| crystal | case | method | remark | result |
|---|---|---|---|---|
| (101)-oriented α-cristobalite SiO₂ with 4.9 × 10¹⁴ surface OCH₃ groups/cm² | N atom (in C2H6N; bonded to 2 C, and to C of the surface) of reacted SiMe3(NMe2) (split into C3H9Si (on O) and C3H9N (with CH3 from the slab, with no bond to the surface)), adsorbate coverage of 0.61 per nm² | PBEsol ΔSCF on r2SCAN+rVV10 geometries | its lab check passed, but had no case like this; other products may be lower | BE(N 1s) relative to E_vac of the surface prior to adsorption (single-line experimental calibration) 404.02 eV |
| clean (0001) surface of β-Si₃N₄ | N atom (in C6H17N2Si; bonded to 2 C and Si, and to Si of the surface; N-C 1.50 Å, N-Si 2.06 Å, N-surface Si 1.81 Å) of reacted SiMe2(NMe2)2 (split into C6H17N2Si (on N and Si) and H (on N)), adsorbate coverage of 0.67 per nm² | r2SCAN ΔSCF on r2SCAN+rVV10 geometries | its lab check passed, but had no case like this; the surface is metastable, as it has a lower form; other products may be lower | BE(N 1s) relative to E_vac of the surface prior to adsorption (single-line experimental calibration) 405.78 eV; N 1s binding energy shift relative to the substrate peak 3.14 eV; N 1s BE shift from the substrate line (initial-state part only) 2.88 eV; relaxation contribution to the N 1s chemical shift with respect to the substrate peak 0.26 eV |